Calculated properties

## Na3DyI6 (space group C2, monoclinic)
r2SCAN+rVV10 results
electron density-of-states effective mass: 2.7 m_e
conduction-band effective DOS at 300 K: 1.1e+20 per cm³
energy of the next conduction band above the lowest one: 0.06 eV
hole effective mass: 1.7 m_e
hole DOS effective mass: 2.7 m_e
valence band effective density of states Nv at 300 K: 1.1e+20 per cm³